Calculations on ZnCaSeTe [#156] with GLLB-SC (remark: doubtful) yield a directional harmonic mean hole mass ⟨1/m_h*⟩⁻¹ of 0.309 mₑ. Calculations on CaF2 [#62] (uniaxial [010] strain of -3%, laterally clamped) with GGA-PBEsol yield a directional harmonic mean hole mass ⟨1/m_h*⟩⁻¹ of 2.124 mₑ, an E_strain of 5.309 meV atom⁻¹ and a longitudinal stress in uniaxial tension (+) or compression (−) of -4.014 GPa. Calculations on a freestanding sheet of ZnCd3I8 with RPBE yield a directional harmonic mean hole mass ⟨1/m_h*⟩⁻¹ of 0.532 mₑ. With GGA-PBE, we obtain for Al2ScLuO6 [#225] a directional harmonic mean hole mass ⟨1/m_h*⟩⁻¹ of 0.678 mₑ. Calculations on a sheet of W2MoS3Se3 (+2% biaxial strain in its plane) with GGA-PBEsol yield a directional harmonic mean hole mass ⟨1/m_h*⟩⁻¹ of 1.691 mₑ. Calculations on Al6GaP7 [#8] (-2% biaxial strain parallel to (010)) with r²SCAN yield a directional harmonic mean hole mass ⟨1/m_h*⟩⁻¹ of 0.377 mₑ, an E_strain of 9.951 meV atom⁻¹ and an avg. in-plane stress (+ = tension) of -3.916 GPa. With GGA-PBE, we obtain for Ga2InAlO6 [#146] (remark: doubtful) a directional harmonic mean hole mass ⟨1/m_h*⟩⁻¹ of 1.615 mₑ. Calculations on HgCaF4 [#65] with GGA-PBEsol (remark: doubtful) yield a directional harmonic mean hole mass ⟨1/m_h*⟩⁻¹ of 2.208 mₑ. With TPSS, we obtain for perovskite MnRbF3 (+2% biaxial strain parallel to (001)) (remark: doubtful) a directional harmonic mean hole mass ⟨1/m_h*⟩⁻¹ of 3.089 mₑ. With GGA-PBE, we obtain for CuGaC2O6 [R-3] (remark: doubtful) a directional harmonic mean hole mass ⟨1/m_h*⟩⁻¹ of 5.686 mₑ. With GGA-PBEsol, we obtain for Cu2InGaO4 [C2/m] (remark: doubtful) a directional harmonic mean hole mass ⟨1/m_h*⟩⁻¹ of 2.736 mₑ. Calculations on MoWTe4 [#164] with rev-vdW-DF2 (remark: doubtful) yield a directional harmonic mean hole mass ⟨1/m_h*⟩⁻¹ of 0.564 mₑ. With GGA-PBEsol, we obtain for Sn2CdMgO6 [#31] ((001)-plane biaxial strain: +1.5%, cell clamped out of plane) (remark: doubtful) a directional harmonic mean hole mass ⟨1/m_h*⟩⁻¹ of 1.723 mₑ. Calculations on NbTaMgO6 [#113] (-1.5% biaxial strain parallel to (100)) with GGA-PBEsol yield a directional harmonic mean hole mass ⟨1/m_h*⟩⁻¹ of 2.253 mₑ, an E_strain of 4.395 meV atom⁻¹ and an avg. in-plane stress (+ = tension) of -4.106 GPa. Calculations on GeSi2O6 [#21] (+3.6% biaxial strain parallel to (100)) with GGA-PBEsol (remark: doubtful) yield a directional harmonic mean hole mass ⟨1/m_h*⟩⁻¹ of 2.598 mₑ. With GGA-PBEsol, we obtain for Al4P3As [#38] (uniaxial strain ε = -1.2% along [010]) a directional harmonic mean hole mass ⟨1/m_h*⟩⁻¹ of 0.325 mₑ, an E_strain of 1.135 meV atom⁻¹ and a longitudinal stress in uniaxial tension (+) or compression (−) of -1.449 GPa. Calculations on Sr2OCl2 [#65] (at 3 GPa) with revPBE (remark: doubtful) yield a directional harmonic mean hole mass ⟨1/m_h*⟩⁻¹ of 2.056 mₑ. With r²SCAN, we obtain for AsNbO4 [#65] a directional harmonic mean hole mass ⟨1/m_h*⟩⁻¹ of 1.194 mₑ. With r²SCAN, we obtain for Y2GeSiO7 [#12] (remark: doubtful) a directional harmonic mean hole mass ⟨1/m_h*⟩⁻¹ of 2.946 mₑ. With r²SCAN, we obtain for Si3Ge3N8 [#146] (uniaxial strain ε = +4.5% along [0001]) (remark: doubtful) a directional harmonic mean hole mass ⟨1/m_h*⟩⁻¹ of 1.335 mₑ. Calculations on TaScO4 [#65] with GGA-PBEsol yield a directional harmonic mean hole mass ⟨1/m_h*⟩⁻¹ of 2.115 mₑ, a shear modulus (VRH average) of 95.17 GPa, an isotropic Young's modulus in the Voigt–Reuss–Hill (VRH) scheme of 246.9 GPa, a Poisson's ratio (Hill) of 0.297 and a polycrystalline longitudinal elastic wave velocity v_l of 6.976 km s⁻¹. With r²SCAN, we obtain for TlKCl2 [#164] (cell parameters taken from KTlBr2) a directional harmonic mean hole mass ⟨1/m_h*⟩⁻¹ of 1.760 mₑ. With rev-vdW-DF2, we obtain for SnGe3O8 [C2/m] a directional harmonic mean hole mass ⟨1/m_h*⟩⁻¹ of 1.440 mₑ. With GGA-PBE, we obtain for TiO2 [#14] (cell parameters taken from ZrO2) a directional harmonic mean hole mass ⟨1/m_h*⟩⁻¹ of 1.473 mₑ. When unstrained TiO2 (anatase, I41/amd) is measured, the hole mass is 0.8 m_e (298 K). With GGA-PBE, we obtain for AlGaInN3 [#8] ((010)-plane biaxial strain: +2.4%, cell clamped out of plane) a directional harmonic mean hole mass ⟨1/m_h*⟩⁻¹ of 0.381 mₑ, an E_strain of 16.24 meV atom⁻¹ and an avg. in-plane stress (+ = tension) of 8.274 GPa. Calculations on ScK2BO4 [#216] with r²SCAN (remark: doubtful) yield a directional harmonic mean hole mass ⟨1/m_h*⟩⁻¹ of 1.715 mₑ. With r2SCAN+D4, we obtain for cubic AlLaO3 ((001)-plane biaxial strain: +1.6%, cell clamped out of plane) (remark: doubtful) a directional harmonic mean hole mass ⟨1/m_h*⟩⁻¹ of 0.916 mₑ. With r²SCAN, we obtain for TiZr2GeO8 [#8] (-3.6% biaxial strain parallel to (010)) (remark: doubtful) a directional harmonic mean hole mass ⟨1/m_h*⟩⁻¹ of 3.646 mₑ and an E_strain of 40.20 meV atom⁻¹. With GGA-PBE, we obtain for CsTlHBr [P4mm] a directional harmonic mean hole mass ⟨1/m_h*⟩⁻¹ of 0.779 mₑ. Calculations on Ga4Se3S [#156] (+1.2% [11-20]/[0001] shear strain) with r2SCAN+D3(BJ) yield a directional harmonic mean hole mass ⟨1/m_h*⟩⁻¹ of 0.367 mₑ, an E_strain of 0.082 meV atom⁻¹ and a shear stress of 0.109 GPa. Calculations on rock-salt RbBr [Fm-3m] with r²SCAN yield a directional harmonic mean hole mass ⟨1/m_h*⟩⁻¹ of 1.528 mₑ and a melting point of 864.2 K. As measured, RbBr (Fm-3m) has a melting point of 965 K. Calculations on cubic RuO4 (at 1 GPa) with r2SCAN+rVV10 yield a directional harmonic mean hole mass ⟨1/m_h*⟩⁻¹ of 3.333 mₑ.